* amorphous InGaZnO4 of low density (5.24 g/cm³), In atom (with a share of the trapped electrons; neighbours O at 2.13, 2.29 and 2.50 Å; nearest metal Zn at 3.02 Å; 3.78 Å from the defect) at interstitial H (charge -1; as a hydroxyl; nearest metals Zn at 2.5 Å, In at 2.7 Å, In at 2.9 Å, Zn at 3.0 Å and In at 3.4 Å): r2SCAN ΔSCF (remark: not checked against measurements; a learned potential made the glass; the structure isn't a minimum in HSE06; it may ionize in a larger cell; metals trap two of the electrons, and in HSE06 such forms are almost never as stable as charge +1; without the cell's charged background, about 0.2 eV higher per unit of positive charge) In 3d chemical shift in binding energy, referenced to the average of all In sites in the defect-free film -1.25 eV
* (101) face of alpha-cristobalite SiO2 carrying 4.9 hydroxyls per square nanometre as single silanols, Hf atom (in Cl2HHfS; bonded to 2 Cl and S, and to 2 O of the surface) of the adsorbed product of the step O-HfCl3* + H2S → O-HfCl2(SH)* + HCl (earlier: HfCl4 binds at O-H and loses Cl as HCl), at a coverage of 0.61/nm²: r2SCAN ΔSCF on r2SCAN+rVV10 geometries (remark: not checked against measurements; the product may have lower forms; less sure for a transition metal in a compound) Hf 4f7/2 chemical shift referenced to the hafnium atom bonded to 4 Cl in the free HfCl4 molecule -1.29 eV, initial-state Hf 4f7/2 chemical shift referenced to Hf bonded to 4 Cl atoms in the free HfCl4 molecule -0.61 eV, final-state contribution to the Hf 4f7/2 core-level shift relative to Hf bonded to 4 Cl in gas-phase HfCl4 -0.68 eV